Ho₂PbPd₂ (P4/mbm, No. 127) was studied in DFT-r2SCAN, where its dimensionless electron–phonon coupling (EPC) strength λ equals 0.40, its relative contribution of the three lowest phonon branches to λ equals 21 %, its SC transition temperature with 4f magnetism ignored equals 0.15 K, its Tc (anisotropic gap, no 4f moments) equals 0.21 K, its McMillan superconducting critical temperature in the absence of 4f moments equals 0.18 K and its superconducting transition temperature from the Allen–Dynes equation without 4f moments equals 0.18 K.
AgAlGeSe₄ (I4̄, No. 82) (evaluated at temperature T = 600 K) was studied in r2SCAN+rVV10, where its percentage ratio of third-order to harmonic forces under classical thermal sampling equals 27, its four-phonon percentage of the total scattering rate of heat-carrying phonons equals 27 and its coherences' conductivity κC as a percentage of total lattice thermal conductivity equals 15.
Within r2SCAN + SOC, p-type conduction in GeIn₂Se (I4̄2d, No. 122) (remark: The undoped crystal's own electrons and holes change the coefficient by 10 μV/K or more up to 10¹⁸ per cm³ at 300 K, up to 10¹⁹ at 600 K and up to 10²⁰ at 900 K, and the second set's often at heavier doping and lower temperature too. Those values, of which some even have their sign reversed, hang on the gap, and on giving electrons and holes the same relaxation time. r2SCAN usually makes a gap too narrow. HSE06 gives these bands a gap of 0.43 eV) is found to have a Seebeck coefficient S at T = 300 K and doping concentration 1e+18 cm⁻³ of 416 μV K⁻¹, a Seebeck coefficient S at T = 300 K and doping concentration 1e+19 cm⁻³ of 352 μV K⁻¹, a Seebeck coefficient S at T = 300 K and doping concentration 1e+20 cm⁻³ of 185 μV K⁻¹ and a Seebeck coefficient S at T = 300 K and doping concentration 1e+21 cm⁻³ of 64 μV K⁻¹.
Ca₄S₅Sn (I4, No. 79) (evaluated at temperature T = 300 K) was studied in DFT-r2SCAN, where its percentage ratio of third-order to harmonic forces under classical thermal sampling equals 19, its four-phonon percentage of the total scattering rate of heat-carrying phonons equals 13 and its coherences' conductivity κC as a percentage of total lattice thermal conductivity equals 11.
Cs3ZnCl5 (I4/mcm) was studied in r2SCAN+rVV10 and r2SCAN, where its wavenumber ν̃ of the most intense IR line equals 291 cm-1, its intensity of the strongest infrared line equals 235 km/mol, its infrared intensity sum equals 836 km/mol and its maximum polar-mode LO frequency ωLO equals 310 cm-1.
Bi₄In₂S₉ (P3̄c1, No. 165) was studied in r2SCAN+rVV10, where its frequency of the highest phonon mode equals 312 cm-1, its centroid of the phonon DOS equals 155 cm-1, its Debye temperature from the first moment of the phonon density of states equals 297 K, its maximum phonon gap width Δω_max equals 0 cm-1, its phonon zero-point energy EZP equals 28.8 meV atom⁻¹ and its cv at 298 K equals 0.261 kJ/(kg K).
marcasite-type RuP2 (Pnnm) (at 600 K) was studied in DFT-r2SCAN, where its percentage ratio of third-order to harmonic forces under classical thermal sampling equals 16, its four-phonon percentage of the total scattering rate of heat-carrying phonons equals 4 and its coherences' conductivity κC as a percentage of total lattice thermal conductivity equals 1.
ordered PtSe₀.₅S₁.₅ (C2/m, No. 12) (evaluated at temperature T = 300 K) was studied in r2SCAN+rVV10, where its lattice thermal conductivity κL of an individual 100 nm crystallite along the a axis equals 12 W m⁻¹ K⁻¹, its lattice contribution to the thermal conductivity along b within one grain of size 100 nm equals 35 W m⁻¹ K⁻¹ and its grain-interior phonon thermal conductivity parallel to c at 100 nm grain size equals 26 W m⁻¹ K⁻¹.
Within r2SCAN+U, Fe₂O₆Te (P4₂/mnm, No. 136) (evaluated at temperature T = 300 K) is found to have an ω at 50% κph accumulation of 88 cm-1 and an ω at 90% κph accumulation of 201 cm-1.
Within DFT-r2SCAN, O₁₂S₃Sb₂ (R3̄c, No. 167) (remark: has imaginary modes) is found to have a lowest phonon frequency ω_min (imaginary shown as negative) of -31 cm-1, a frequency of the highest phonon mode of 1310 cm-1 and a highest long-wavelength LO phonon frequency ωLO of 1310 cm-1.
Within DFT-r2SCAN, N₆Nb₅ (P6₃/mcm, No. 193) is found to have a ρa(300 K) of 160 μΩ cm and an electrical resistivity along the c axis at 300 K of 140 μΩ cm.
Within DFT-r2SCAN, GeLaO₆Sb (P312, No. 149) is found to have a largest longitudinal piezoelectric stress constant of 0.24 C/m², a maximum d33 over all directions of 2.2 pC/N, a maximum shear piezoelectric response d_shear of 4.9 pC/N, a magnitude of the hydrostatic piezoelectric coefficient dh of 0.0 pC/N, a maximum longitudinal g coefficient of 15.9 mV m/N and a max. coupling kt² of 0.1 %.
BaF₆Te (Fdd2, No. 43) was studied in DFT-r2SCAN, where its powder SHG coefficient equals 0.23 pm/V, its maximum SHG coefficient d for parallel pump and harmonic polarizations equals 0.38 pm/V and its Miller's rule coefficient Δ equals 0.076 pm/V.
Ba₂LaS₅Sn (Cmc2₁, No. 36) was studied in r2SCAN+rVV10 (remark: has imaginary modes; without LO-TO splitting), where its highest Γ-point phonon frequency equals 324 cm-1.
BCl₁₂Sc₇ (R3, No. 146) was studied in DFT-r2SCAN, where its formation energy relative to the convex hull equals 0.0 meV atom⁻¹, its cohesive energy Ec equals 4.64 eV atom⁻¹ and its ρ_calc equals 2.83 g/cm³.
fcc Co (evaluated at temperature T = 600 K) was studied in DFT-r2SCAN, where its ω at 50% κph accumulation equals 176 cm-1 and its ω at 90% κph accumulation equals 231 cm-1.